{"compound": "Cu₃La₂AlO₆", "space_group": "No. 12", "method": "PBE+U", "remark": "doubtful: the cell and its end members may not have kept one structure", "energy of mixing from CuAlO2 and CuLaO2 in the R-3m structure [meV/atom]": 118.3}